First-principles data

The (100) surface of In4PAs3 [Pmn21] (6.4 Å film) was studied in GGA-PBEsol, where its ionization energy equals 5.0 eV.
Within MACE-MPA-0 (machine-learned potential), Sc2Se2Te [Immm, no. 71] is found to have a shear modulus (Hill average) of 27.83 GPa, a Young's modulus (Hill average) of 66.29 GPa, a Poisson's ratio (Hill average) of 0.191, a longitudinal speed of sound in a polycrystal of 3.991 km/s, a transverse speed of sound in a polycrystal of 2.467 km/s and an elastic Debye temperature of 269.1 K.